{"formula": "iridium monosilicide", "sg": "Pnma, No. 62", "case": "vacancy-mediated Re diffusion, Ir-substitutional, in a pair with V_Ir, axes chosen so that c > a > b", "xc": "PBEsol on r2SCAN geometries", "remark": "not checked against measurements; activation energies built on it missed their lab check", "migration barrier (along [010]) [eV]": 3.12, "upper bound on the migration barrier (in all three dimensions) [eV]": 3.21, "top of the highest hop in which the guest moves (above the lowest guest-vacancy pair) [eV]": 3.12}
{"formula": "CuAl2", "sg": "I4/mcm", "case": "Cd migration by the vacancy mechanism, on Al's site, paired with a vacancy of Al", "xc": "PBEsol on r2SCAN geometries", "remark": "not checked against measurements; an upper bound; activation energies built on it missed their lab check", "migration barrier (along [001]) [eV]": 0.92, "upper bound on the migration barrier (within the (110) plane) [eV]": 0.92, "upper bound on the migration barrier (in all three dimensions) [eV]": 1.32, "top of the highest hop in which the guest moves (above the lowest guest-vacancy pair) [eV]": 0.96}
{"formula": "RuTi", "sg": "Pm-3m", "case": "Sb migration by the vacancy mechanism, on Ru's site, paired with a vacancy of Ru", "xc": "RPBE on r2SCAN geometries", "remark": "not checked against measurements; a structure wasn't relaxed in its final electronic state; an upper bound; activation energies built on it missed their lab check", "migration barrier (in all three dimensions) [eV]": 3.97, "top of the highest hop in which the guest moves (above the lowest guest-vacancy pair) [eV]": 1.38}
{"formula": "diffusion of the pair of substitutional C and a vacancy on N sites along the Σ5 (310)[001] symmetric tilt grain boundary in rock-salt TiN", "xc": "PBEsol", "remark": "not checked against measurements", "migration barrier (along [001]) [eV]": 3.30, "migration barrier (along [1-30]) [eV]": 3.44, "migration barrier in the easiest direction minus the bulk's [eV]": -1.12, "migration barrier in the easiest direction minus the bulk's, plus the segregation energy [eV]": -1.59}
{"formula": "rutile germania", "sg": "P4₂/mnm, No. 136", "case": "Ag diffusing interstitially, path: the lowest for long-range travel along one line, charge +1", "xc": "HSE06", "remark": "not checked against measurements", "migration barrier [eV]": 0.21}
{"formula": "MoN", "sg": "Pnma", "case": "Na migration by the vacancy mechanism, on Mo's site, paired with a vacancy of Mo, axes b < c < a", "xc": "RPBE on r2SCAN geometries", "remark": "not checked against measurements; the perfect host can distort, which makes this less sure; a structure wasn't relaxed in its final electronic state; activation energies built on it missed their lab check", "migration barrier (along [010]) [eV]": 2.68, "upper bound on the migration barrier (within the (100) plane) [eV]": 2.84, "upper bound on the migration barrier (in all three dimensions) [eV]": 3.28, "top of the highest hop in which the guest moves (above the lowest guest-vacancy pair) [eV]": 1.26}
{"formula": "trimolybdenum silicide", "sg": "Pm-3n, No. 223", "case": "Ge diffusing interstitially", "xc": "r2SCAN", "remark": "not checked against measurements; a lower path may be missing", "migration barrier (in all three dimensions) [eV]": 1.15, "solution energy at the highest saddle (against bulk Ge) [eV]": 7.71}
{"formula": "diffusion of the pair of substitutional Ti and a vacancy on Al sites in bulk CsCl-type IrAl", "xc": "PBEsol", "remark": "not checked against measurements", "migration barrier [eV]": 3.59}
{"formula": "tungsten disilicide", "sg": "I4/mmm, No. 139", "case": "vacancy-mediated Y diffusion, replacing tungsten, with a tungsten-site vacancy as its partner", "xc": "r2SCAN", "remark": "not checked against measurements; an upper bound; activation energies built on it missed their lab check", "migration barrier (within the (001) plane) [eV]": 6.14, "upper bound on the migration barrier (in all three dimensions) [eV]": 9.42, "top of the highest hop in which the guest moves (above the lowest guest-vacancy pair) [eV]": 5.82}
{"formula": "diffusion of the pair of substitutional Ti and a vacancy on Si sites along the (110) twin boundary in MnP-type NiSi", "xc": "r2SCAN", "remark": "not checked against measurements", "migration barrier (along [001]) [eV]": 2.15, "migration barrier (along [1-10]) [eV]": 2.15, "migration barrier in the easiest direction minus the bulk's [eV]": 0.99, "migration barrier in the easiest direction minus the bulk's, plus the segregation energy [eV]": -0.54}
{"formula": "diffusion of the pair of substitutional Cl and a vacancy on Al sites along the coincidence interface of Al-terminated θ-CuAl2(001) with O-terminated α-quartz SiO2(0001)", "case": "periodic interface cell with 3:5 surface cells, 15° between the lattices, SiO₂ strain 3.5% × -0.4%", "xc": "RPBE", "remark": "the same calculation in r2SCAN missed its lab check; an idealized interface", "migration barrier (along [010]) [eV]": 2.72, "migration barrier (along [-100]) [eV]": 2.72, "migration barrier in the easiest direction minus the bulk's [eV]": 1.61, "migration barrier in the easiest direction minus the bulk's, plus the segregation energy [eV]": -1.80}
{"formula": "titanium disilicide", "sg": "Cmcm, No. 63", "case": "Mg diffusing interstitially, lattice constants a < c < b", "xc": "r2SCAN", "remark": "not checked against measurements", "migration barrier (along [100]) [eV]": 1.32, "migration barrier (within the (010) plane) [eV]": 1.41, "migration barrier (in all three dimensions) [eV]": 1.86, "solution energy at the highest saddle (against bulk Mg) [eV]": 6.15}
{"formula": "dimolybdenum carbide", "sg": "Pbcn, No. 60", "case": "vacancy-mediated Cr diffusion, on the Mo site, paired with a V_Mo, axes a < c < b", "xc": "r2SCAN", "remark": "not checked against measurements; activation energies built on it missed their lab check", "migration barrier (along [100]) [eV]": 2.61, "upper bound on the migration barrier (within the (010) plane) [eV]": 2.65, "upper bound on the migration barrier (in all three dimensions) [eV]": 2.68, "top of the highest hop in which the guest moves (above the lowest guest-vacancy pair) [eV]": 2.17}
{"formula": "dititanium nitride", "sg": "P4₂/mnm, No. 136", "case": "Cr diffusing interstitially", "xc": "PBEsol on r2SCAN geometries", "remark": "not checked against measurements; a lower path may be missing", "migration barrier (along [001]) [eV]": 0.26, "upper bound on the migration barrier (in all three dimensions) [eV]": 2.21, "solution energy at the highest saddle (against bulk Cr) [eV]": 4.68}
{"formula": "niobium disilicide", "sg": "P6₂22, No. 180", "case": "vacancy-mediated Pd diffusion, replacing niobium, with a niobium-site vacancy as its partner", "xc": "PBEsol on r2SCAN geometries", "remark": "not checked against measurements; an upper bound; activation energies built on it missed their lab check", "migration barrier (along [001]) [eV]": 4.83, "upper bound on the migration barrier (in all three dimensions) [eV]": 5.01, "top of the highest hop in which the guest moves (above the lowest guest-vacancy pair) [eV]": 3.90}
{"formula": "rhodium silicide", "sg": "Pnma, No. 62", "case": "Ti diffusing interstitially, lattice parameters b < a < c", "xc": "r2SCAN", "remark": "not checked against measurements", "migration barrier (along [010]) [eV]": 0.58, "migration barrier (within the (100) plane) [eV]": 0.96, "migration barrier (in all three dimensions) [eV]": 1.34, "solution energy at the highest saddle (against bulk Ti) [eV]": 3.05}